Simulation summary

rev-vdW-DF2 run on stannite HgCu₂SiTe₄, substitutional Bi on the Hg site, sublattice concentration 1/5 (remark: doubtful: it includes the strain energy of another functional's geometry) finished: ΔE_sub = 0.90 eV
HSE06 run on ordered Sn₀.₂Si₀.₈ in Imm2, substitutional Pb on the Sn site, sublattice concentration 1/10 finished: calculated max. energy gap near E_F = 0.492 eV, calculated energy gap between occupied and unoccupied states = 0.492 eV
MS-PBEl run on PtPdV6Si2Ge2 in Pm (remark: doubtful: it includes the strain energy of another functional's geometry) finished: formation energy from the elements = -0.40 eV atom⁻¹
v2-sregTM run on RhIr₄ in I4/m, (110) surface, film thickness 12.8 Å finished: density of electronic states g(E) within roughly 0.2 eV on either side of the Fermi level = 1.198 states/eV per atom
SevenNet-l3i5 (machine-learned potential) run on InAu₅Y₄ in P4/mmm, neutral Y-on-Au antisite defect (next to 6 Au and 8 Y), 40-atom supercell, elemental reference states finished: defect formation enthalpy ΔH_f = 2.26 eV
HISS run on ScSeS in P-1 finished: calculated direct band gap = 2.476 eV
r²SCAN run on TaY₃O₇ in Cmcm, substitutional Sr on the Y site (8-fold site), sublattice concentration 1/12 (remark: doubtful: the cell's symmetry or starting geometry may have kept it from a lower structure) finished: ΔE_sub = 4.05 eV
PBEsol run on Co₂MnSi in P4/mmm, neutral Co vacancy, 32-atom supercell, elemental reference states finished: defect formation enthalpy ΔH_f = 1.33 eV
optPBE-vdW run on ordered Mg₀.₂Hg₀.₈O in I4/m finished: mean atomic volume = 14.6 Å³/atom
r²SCAN run on AlZr₄N₃ in P6₃/mmc finished: density of electronic states g(E) within roughly 0.4 eV on either side of the Fermi level = 0.259 states/eV per atom
r2SCAN+D3(BJ)+SOC run on MoSSe in R3m, 2D sheet, 1-layer (remark: doubtful) finished: conduction band minimum below the vacuum level = 4.57 eV
PBEsol run on Y2V2O7 in Fd-3m, Pd substituting for V, 1 in 8 finished: ΔE_sub = 5.04 eV
PBEsol run on SnGe4S2Se3 in R3m, neutral Ge vacancy (site 2 of 4), 40-atom cell finished: average nearest-neighbor outward relaxation at the defect site = 0.009 angstrom, maximum displacement of a host atom from its unrelaxed position = 0.318 angstrom
PBEsol run on Ni₃Si₂Ge₂ in Cm finished: mean atomic volume = 13.5 Å³/atom
r2SCAN+rVV10 run on MoW₆Nb in Cmmm, substitutional Hf on the W site (site 2 of 3), sublattice concentration 1/24 finished: ΔE_sub = 0.09 eV
LDA run on AlPtLi₂ in F-43m, (110) surface, film thickness 12.7 Å (remark: doubtful: it includes the strain energy of another functional's geometry) finished: surface energy σ = 1.23 J m-2